DFT results

[r²SCAN] ScFe2H4 in #88: ΔE_f = -0.24 eV per atom
[PBE] NdHo2O4I in #63: ΔE_f = -3.20 eV per atom